DFT results

When an H atom (of a hydroxyl; nearest O at 0.969 and 2.25 Å; its O has In at 2.16 Å (which has 6 O), In at 2.25 Å (6 O), Zn at 2.26 Å (5 O), Zn at 2.45 Å (5 O)) at interstitial H (charge +1; as a hydroxyl; nearest metals In at 2.5 Å, Zn at 2.5 Å, Zn at 2.7 Å, Zn at 2.7 Å and In at 2.7 Å) in a-InGaZnO4 cooled at a rate of 270 × 10¹² K/s is calculated with DFT (r2SCAN) (remark: such values missed their lab check, which had only other elements; a learned potential made the glass), the electric quadrupole coupling constant C_Q of the ²H nucleus is 0.288 MHz and the EFG tensor asymmetry is 0.03.
When yttrium at a substitutional site in diamond cubic silicon in #227 (defect charge -1, Y in a relaxed off-site position, scattering by free carriers excluded) is calculated with r2SCAN + T-matrix and Boltzmann transport (remark: this method missed its lab check on dopants that give free carriers; rough, as an atom is too loosely held to be harmonic), the defect density required to reduce the lattice thermal conductivity by 10% at 300 K is 8.3e+17 cm^-3 and the defect density required to reduce the lattice thermal conductivity by 50% at 300 K is 2e+19 cm^-3.
When O-precovered Rh(211) (5.6 O per nm²) with adsorbed CCO (A = 1.07 nm²) is calculated with rev-vdW-DF2 (remark: this method missed its lab check on clean surfaces; the search may have missed a lower arrangement of the layer), the E_f [CH4(g)/H2O(g)/H2(g) reference] is 2.82 eV and the weakening of adsorption relative to the clean surface (positive if weaker) is 0.34 eV.
When the etch step (*O)3SiF + CF2(g) → (*O)2SiF-CF2-*O (CF2 inserting into the Si-O back bond) on hydroxylated α-cristobalite SiO2(101) (4.9 OH/nm², single silanols) (in-plane cell area of 1.63 nm²) is calculated with transition-state theory on HSE06-D3(BJ)//r2SCAN+rVV10 with a CCSD(T) cluster correction (remark: r2SCAN+rVV10 missed its lab check on barriers), the log10 of the reaction rate per free site in s⁻¹ from the gas phase at 1 Torr and 25 °C is -12.7, the log10 of the reaction rate per free site in s⁻¹ from the gas phase at 1 Torr and 250 °C is -6.9, the log10 of the reaction rate per free site in s⁻¹ from the gas phase at 1 Torr and 600 °C is -3.6, the log10 of the rate constant in s⁻¹ for reaction from the adsorbed state at 25 °C is -7.9, the log10 of the rate constant in s⁻¹ for reaction from the adsorbed state at 250 °C is 0.3 and the log10 of the rate constant in s⁻¹ for reaction from the adsorbed state at 600 °C is 4.6.
We ran DFT (LDA) on Zn-Ti co-doped wurtzite AlN with 16.7% Zn and 16.7% Ti on the cation sites ((0001) film, +3% epitaxial strain, one Al32Zn8Ti8N48 SQS supercell) (remark: not checked against measurements) and found that its vL along c at constant D is 8.09 km/s.
We ran r2SCAN+rVV10 on wurtzite GaN with Ca on 16.7% of the cation sites and Si on 16.7% of the cation sites (stress-free, one quasi-random Ga32Ca8Si8N48 cell) (remark: this method missed its lab check) and found that its electronic dielectric constant in the basal plane is 5.34 and its ε∞,∥ is 5.43.
When the reaction cod* → cyclo[CCH2CH2CHCHCH2CH2CH]* + H* on Ir(111) (cod: 1,5-cyclooctadiene) is calculated with harmonic transition-state theory on RPBE//rev-vdW-DF2, the log10(k1/s⁻¹), forward step, T = 200 °C is 11.5, the log10(k1/s⁻¹), forward step, T = 300 °C is 11.8, the log10(k1/s⁻¹), forward step, T = 400 °C is 11.9, the log10 of the reverse rate constant in s⁻¹ at 300 °C, per site at unit coverages is 7.7 and the log₁₀ of the surface reaction probability per collision from the gas phase at 300 °C is -7.8.
When a Zn atom (bonded to 4 O and 1 H; to 4 O without the defect; 1.89 Å from the defect) at interstitial H (charge -1; as H on metal; nearest metals Zn at 1.7 Å, Zn at 1.9 Å, Ga at 2.4 Å, Ga at 3.2 Å and Zn at 3.3 Å) in amorphous oxide of Ga and Zn in the atomic ratio 1:1 is calculated with HSE06 on r2SCAN geometries (remark: such values missed their lab check; a learned potential made the glass; usually not the lowest form at this charge), the ⁶⁷Zn NMR quadrupolar coupling parameter C_Q is -16.6 MHz.